Computed values

According to HSE06 on r2SCAN geometries, an H on metal at an O vacancy holding two H (charge 0) in low-density non-crystalline InGaZnO<sub>4</sub> (mass density 5.24 g/cm³) (remark: such values missed their lab check, which had only other elements; a learned potential made the glass; some sites include a lasting rearrangement of the glass) has a site-averaged ²H NMR quadrupolar coupling magnitude C_Q (16 sites) of 0.067 MHz, a lowest absolute value of C_Q(²H) across 16 sites of 0.033 MHz, a ²H C_Q magnitude (max. of 16 sites) of 0.087 MHz and a 1σ variation over 16 sites in the unsigned ²H NMR quadrupolar coupling C_Q of 0.014 MHz.
At the HSE06 on r2SCAN geometries level, a hydroxyl's H at an O vacancy holding two H (charge +2) in amorphous phase of In-Ga-Zn-O with 1:3:2 cation stoichiometry (remark: such values missed their lab check, which had only other elements; a learned potential made the glass; some sites include a lasting rearrangement of the glass) shows a site-averaged ²H NMR quadrupolar coupling magnitude C_Q (6 sites) of 0.250 MHz, a lowest absolute value of C_Q(²H) across 6 sites of 0.202 MHz, a ²H C_Q magnitude (max. of 6 sites) of 0.286 MHz and a 1σ variation over 6 sites in the unsigned ²H NMR quadrupolar coupling C_Q of 0.035 MHz.
At the HSE06 on r2SCAN geometries level, a hydroxyl's H at an O vacancy holding two H (charge +2) in amorphous phase of In-Ga-Zn-O with 10:1:1 cation stoichiometry (remark: such values missed their lab check, which had only other elements; a learned potential made the glass) shows a site-averaged ²H NMR quadrupolar coupling magnitude C_Q (4 sites) of 0.233 MHz, a lowest absolute value of C_Q(²H) across 4 sites of 0.126 MHz, a ²H C_Q magnitude (max. of 4 sites) of 0.303 MHz and a 1σ variation over 4 sites in the unsigned ²H NMR quadrupolar coupling C_Q of 0.084 MHz.
At the HSE06 on r2SCAN geometries level, an H on metal at an O vacancy holding one H (charge +1) in amorphous phase of In-Ga-Zn-O with 3:1:2 cation stoichiometry (remark: such values missed their lab check, which had only other elements; a learned potential made the glass; some sites aren't minima in HSE06; some sites include a lasting rearrangement of the glass) shows a size of the quadrupole coupling C_Q of ²H (mean over the 7 sites where it's bonded to 1 In and 1 Zn) of 0.051 MHz.
According to HSE06 on r2SCAN geometries, a hydroxyl's H at interstitial H (charge +1) in amorphous In-Ga-O with In:Ga = 3:1 (remark: such values missed their lab check, which had only other elements; a learned potential made the glass; some sites aren't minima in HSE06; some sites include a lasting rearrangement of the glass) has a site-averaged ²H NMR quadrupolar coupling magnitude C_Q (16 sites) of 0.233 MHz, a lowest absolute value of C_Q(²H) across 16 sites of 0.141 MHz, a ²H C_Q magnitude (max. of 16 sites) of 0.289 MHz, a 1σ variation over 16 sites in the unsigned ²H NMR quadrupolar coupling C_Q of 0.041 MHz, a ²H C_Q magnitude (mean of the 4 sites on O bonded to 2 In and 1 Ga) of 0.216 MHz and a size of the quadrupole coupling C_Q of ²H (mean over the 9 sites where its O is bonded to 3 In) of 0.231 MHz.
At the HSE06 on r2SCAN geometries level, a hydroxyl's H at interstitial H (charge -1; with two electrons trapped on metals) in amorphous In2O3 (remark: such values missed their lab check, which had only other elements; a learned potential made the glass; most sites may ionize in a larger cell; some sites aren't minima in HSE06; most sites include a lasting rearrangement of the glass; most sites are probably less stable than at charge +1) shows a site-averaged ²H NMR quadrupolar coupling magnitude C_Q (16 sites) of 0.238 MHz, a lowest absolute value of C_Q(²H) across 16 sites of 0.184 MHz, a ²H C_Q magnitude (max. of 16 sites) of 0.294 MHz and a 1σ variation over 16 sites in the unsigned ²H NMR quadrupolar coupling C_Q of 0.034 MHz.
At the LAK on r2SCAN geometries level, a hydroxyl's H at interstitial H (charge -1; with two electrons trapped on metals) in amorphous In-Zn-O with In:Zn = 1:2 (remark: such values missed their lab check, which had only other elements; a learned potential made the glass; most sites may ionize in a larger cell; some sites include a lasting rearrangement of the glass; most sites are probably less stable than at charge +1) shows a site-averaged ²H NMR quadrupolar coupling magnitude C_Q (8 sites) of 0.240 MHz, a lowest absolute value of C_Q(²H) across 8 sites of 0.169 MHz, a ²H C_Q magnitude (max. of 8 sites) of 0.291 MHz and a 1σ variation over 8 sites in the unsigned ²H NMR quadrupolar coupling C_Q of 0.046 MHz.
At the HSE06 on r2SCAN geometries level, a hydroxyl's H at interstitial H (charge +1) in amorphous phase of In-Ga-Zn-O with 4:1:1 cation stoichiometry (remark: such values missed their lab check, which had only other elements; a learned potential made the glass; some sites aren't minima in HSE06; some sites include a lasting rearrangement of the glass) shows a site-averaged ²H NMR quadrupolar coupling magnitude C_Q (16 sites) of 0.222 MHz, a lowest absolute value of C_Q(²H) across 16 sites of 0.138 MHz, a ²H C_Q magnitude (max. of 16 sites) of 0.284 MHz, a 1σ variation over 16 sites in the unsigned ²H NMR quadrupolar coupling C_Q of 0.044 MHz, a size of the quadrupole coupling C_Q of ²H (mean over the 3 sites where its O is bonded to 2 In) of 0.219 MHz and a ²H C_Q magnitude (mean of the 5 sites on O bonded to 2 In and 1 Zn) of 0.214 MHz.
According to DFT-r2SCAN, a hydroxyl's H at interstitial H (charge +1) in amorphous phase of In-Ga-Zn-O with 1:1:2 cation stoichiometry (remark: such values missed their lab check, which had only other elements; a learned potential made the glass; some sites include a lasting rearrangement of the glass) has a site-averaged ²H NMR quadrupolar coupling magnitude C_Q (23 sites) of 0.245 MHz, a lowest absolute value of C_Q(²H) across 23 sites of 0.155 MHz, a ²H C_Q magnitude (max. of 23 sites) of 0.307 MHz, a 1σ variation over 23 sites in the unsigned ²H NMR quadrupolar coupling C_Q of 0.045 MHz, a ²H C_Q magnitude (mean of the 4 sites on O bonded to 1 Ga and 1 Zn) of 0.243 MHz and a ²H C_Q magnitude (mean of the 5 sites on O bonded to 2 In and 1 Zn) of 0.246 MHz.
At the HSE06 on r2SCAN geometries level, an H on metal at an O vacancy holding one H (charge +1) in amorphous Ga-Zn oxide (Ga:Zn = 5:1) (remark: such values missed their lab check, which had only other elements; a learned potential made the glass; some sites include a lasting rearrangement of the glass) shows a site-averaged ²H NMR quadrupolar coupling magnitude C_Q (6 sites) of 0.082 MHz, a lowest absolute value of C_Q(²H) across 6 sites of 0.061 MHz, a ²H C_Q magnitude (max. of 6 sites) of 0.109 MHz and a 1σ variation over 6 sites in the unsigned ²H NMR quadrupolar coupling C_Q of 0.016 MHz.
At the DFT-r2SCAN level, an H on metal at interstitial H (charge -1) in amorphous In-Zn-O with In:Zn = 1:5 (remark: such values missed their lab check, which had only other elements; a learned potential made the glass; most sites probably have a lower form) shows a site-averaged ²H NMR quadrupolar coupling magnitude C_Q (8 sites) of 0.058 MHz, a lowest absolute value of C_Q(²H) across 8 sites of 0.047 MHz, a ²H C_Q magnitude (max. of 8 sites) of 0.077 MHz and a 1σ variation over 8 sites in the unsigned ²H NMR quadrupolar coupling C_Q of 0.011 MHz.
At the LAK on r2SCAN geometries level, a hydroxyl's H at interstitial H (charge +1) in amorphous phase of In-Ga-Zn-O with 1:3:6 cation stoichiometry (remark: such values missed their lab check, which had only other elements; a learned potential made the glass; some sites aren't minima in HSE06; some sites include a lasting rearrangement of the glass) shows a size of the quadrupole coupling C_Q of ²H (mean over the 3 sites where its O is bonded to 3 Zn) of 0.192 MHz.
According to HSE06 on r2SCAN geometries, an H on metal at an O vacancy holding one H (charge +1) in amorphous In-Ga-Zn oxide (In:Ga:Zn = 2:3:1) (remark: such values missed their lab check, which had only other elements; a learned potential made the glass; some sites include a lasting rearrangement of the glass) has a site-averaged ²H NMR quadrupolar coupling magnitude C_Q (6 sites) of 0.080 MHz, a lowest absolute value of C_Q(²H) across 6 sites of 0.063 MHz, a ²H C_Q magnitude (max. of 6 sites) of 0.102 MHz and a 1σ variation over 6 sites in the unsigned ²H NMR quadrupolar coupling C_Q of 0.016 MHz.
At the LAK on r2SCAN geometries level, an H on metal at an O vacancy holding two H (charge 0) in amorphous Ga-Zn oxide (Ga:Zn = 1:2) (remark: such values missed their lab check, which had only other elements; a learned potential made the glass; some sites include a lasting rearrangement of the glass) shows a site-averaged ²H NMR quadrupolar coupling magnitude C_Q (4 sites) of 0.065 MHz, a lowest absolute value of C_Q(²H) across 4 sites of 0.043 MHz, a ²H C_Q magnitude (max. of 4 sites) of 0.103 MHz and a 1σ variation over 4 sites in the unsigned ²H NMR quadrupolar coupling C_Q of 0.026 MHz.
At the LAK on r2SCAN geometries level, an H on metal at an O vacancy holding one H (charge -1; with two electrons trapped on metals) in amorphous In-Zn-O with In:Zn = 1:1 (remark: such values missed their lab check, which had only other elements; a learned potential made the glass; most sites may ionize in a larger cell; some sites aren't minima in HSE06; most sites are probably less stable than at charge +1) shows a site-averaged ²H NMR quadrupolar coupling magnitude C_Q (5 sites) of 0.058 MHz, a lowest absolute value of C_Q(²H) across 5 sites of 0.041 MHz, a ²H C_Q magnitude (max. of 5 sites) of 0.076 MHz and a 1σ variation over 5 sites in the unsigned ²H NMR quadrupolar coupling C_Q of 0.016 MHz.
According to HSE06 on r2SCAN geometries, an H on metal at an O vacancy holding two H (charge 0) in amorphous phase of In-Ga-Zn-O with 3:1:1 cation stoichiometry (remark: such values missed their lab check, which had only other elements; a learned potential made the glass) has a site-averaged ²H NMR quadrupolar coupling magnitude C_Q (8 sites) of 0.069 MHz, a lowest absolute value of C_Q(²H) across 8 sites of 0.060 MHz, a ²H C_Q magnitude (max. of 8 sites) of 0.078 MHz and a 1σ variation over 8 sites in the unsigned ²H NMR quadrupolar coupling C_Q of 0.007 MHz.